{"compound": "HfZr₂CN₂", "space_group": "I4/mmm", "method": "PBEsol", "ΔEf [eV/atom]": -1.7}
{"compound": "ZnO", "space_group": "F-43m", "method": "PBE+D3(BJ)", "computed electronic band gap [eV]": 0.7, "experimental value": "band gap 3.27 eV (zinc blende)"}